Cu2SbPS6 (Cm) by DFT-r2SCAN => E_f -0.18 eV atom⁻¹
CaCo2In9 (P6/mmm, No. 191), Fe_Co defect, substitution level 1/6 by r²SCAN+rVV10 => substitutional energy 0.76 eV
Ba2AlSiP (P21/m), (010) surface, 13.0 Å film by DFT-HSE06 => calculated band gap Eg 0.73 eV
Fe2SnF6 (C2/m, No. 12) by DFT-r2SCAN => net spin moment 0.89 μ_B/atom
MgY2Zn2Cd2 (C2/m, No. 12) by DFT-HSE06 => average volume per atom 22.5 Å3/atom
BaMgO2 (P4/nmm, No. 129), (100) surface plane, 9.8-Å-thick slab by DFT-PBEsol => surface energy 0.93 J m-2
SrSn2 (P-3m1, No. 164), Bi_Sn defect, substitution level 1/18 by PET-OMAD-S (machine-learned potential) => substitutional energy 0.33 eV
NiV2O6 (nickel metavanadate) (Amm2, No. 38), (010) surface plane, 8.0-Å-thick slab by DFT-HSE06 => electron affinity χ 6.27 eV
NiTe (nickel(II) telluride) (R3m, No. 160), (11-20) surface plane, 20.7-Å-thick slab by PET-OMat-S (machine-learned potential) => surface energy 0.43 J m-2
cooperite (platinum(II) sulfide), Sn_S defect, substitution level 1/16 by TPSS (remark: doubtful: the moment doesn't fit the electron count, so bands are partly filled on this k-mesh) => net μ_spin per cell 1.511 μ_B, largest single-site spin moment (m_max) 0.192 μ_B
MgWO4 (magnesium tungstate) (C2/c, No. 15), atomically thin sheet, thickness of 2 layers by rev-vdW-DF2 => harmonic average of the effective mass of holes over crystal directions 1.050 m_e
SnSi9 (Cm, No. 8), Ge_Si defect (site 1 of 5), substitution level 1/27 by DFT-r2SCAN => cell length a 6.805 Å, unit-cell parameter b 19.66 Å, cell parameter along the c axis 3.924 Å, average bond length at the dopant site (4 nearest neighbors) 2.410 Å, atomic volume change ΔΩ/Ω0 0.370 %
SnGe (P2_1, No. 4), (100) surface plane, d_slab = 12.6 Å, hydrogen termination by HISS => electron affinity χ 3.93 eV
Ta8Ag (I4/mmm, No. 139), (100) surface plane, 9.6-Å-thick slab by MS-PBEl (remark: doubtful: it includes the strain energy of another functional's geometry) => surface energy 3.16 J m-2
SrAl12 (I4/mmm), neutral Al vacancy (site 3 of 3), 52-atom cell, Al-rich by rev-vdW-DF2 (remark: doubtful: it includes the strain energy of another functional's geometry) => defect formation enthalpy ΔHf 0.37 eV
U2Ru2Sn (P4/mbm, No. 127) by mBEEF => electronic density of states near the Fermi level (within about 0.2 eV) 1.496 states/eV per atom
Ag2CdSnS2Se2 (P1, No. 1) by DFT-PBEsol => average volume per atom 25.4 Å3/atom
Y2Rh2Zn (Immm, No. 71), (010) surface plane, 11.6-Å-thick slab by DFT (LDA) (remark: doubtful: it includes the strain energy of another functional's geometry) => surface energy 1.88 J m-2
β-mercury sulfide, Ag_Hg defect, substitution level 1/27 by DFT-r2SCAN => substitutional energy 0.78 eV
Mg2GaAlIn2O8 (Cm, No. 8) by DFT-PBEsol => optical absorption threshold at 10 per micron 3.673 eV, reflectance at 589 nm 12.78 %, index of refraction at 589 nm 2.113, extinction coefficient k at 589 nm 0.014, index of refraction at 193 nm 2.154, extinction coefficient k at 193 nm 0.542
TiV2Cr (P4/mmm), neutral H interstitial, 32-atom cell, from the pure elements by DFT-HSE06 (remark: doubtful: it includes the strain energy of another functional's geometry) => defect formation enthalpy ΔHf -0.88 eV
SrCd2Ge2 (I4/mmm, No. 139), Al_Ge defect, substitution level 1/10 by r²SCAN+SOC => electronic density of states near the Fermi level (within about 0.4 eV) 0.283 states/eV per atom
Sc4TiIr5 (P4/mmm, No. 123), (110) surface plane, 6.5-Å-thick slab by DFT-PBEsol => surface energy 2.11 J m-2
Sr2LaTaO6 (P2_1/c, No. 14), Ba_La defect, substitution level 1/4 by DFT-r2SCAN => cell length a 5.881 Å, unit-cell parameter b 6.134 Å, cell parameter along the c axis 10.32 Å, average bond length at the dopant site (6 nearest neighbors) 2.576 Å, atomic volume change ΔΩ/Ω0 1.454 %
Sc4GeTe4 (C2/m, No. 12), (110) surface plane, 3.8-Å-thick slab by DFT-r2SCAN => mean nearest-neighbour distance 2.723 Å, distance between the top and bottom atomic planes of the slab 3.708 Å, min. internuclear distance 2.601 Å
Sr2Ca2Zn3 (R-3m, No. 166) by DFT-PBEsol => electronic density of states near the Fermi level (within about 0.2 eV) 0.750 states/eV per atom
LaCuCdAs2 (P3m1, No. 156), V_As (q = 0) defect (4-fold site), 45-atom supercell, referenced to the pure elements by DFT-HSE06 (remark: doubtful: it includes the strain energy of another functional's geometry) => defect formation enthalpy ΔHf 3.01 eV
K2TeS3 (potassium thiotellurite) (P2_1/c, No. 14), Sb_Te defect, substitution level 1/4 by DFT (LDA) (remark: doubtful: it includes the strain energy of another functional's geometry) => substitutional energy 0.23 eV
Nb4AlGeC2 (P-6m2, No. 187), Bi_Ge defect, 25% Bi substitution by r²SCAN+D3(BJ)-ATM => electronic density of states near the Fermi level (within about 0.4 eV) 0.410 states/eV per atom
Ta2NbWC2 (P3m1), neutral Ta vacancy (site 1 of 2), 24-atom cell, from the pure elements by DFT-r2SCAN => defect formation enthalpy ΔHf 5.18 eV
Hf2PtAu, (001) film, about 13 Å thick (on the ordered crystal's own axes), with Zr for the outermost Hf by DFT-r2SCAN => vacuum work function 2.86 eV
Sr2Au6Ga3 (R-3c, No. 167), Cd_Ga defect, substitution level 1/12 by SCAN+rVV10 => electronic density of states near the Fermi level (within about 0.4 eV) 0.324 states/eV per atom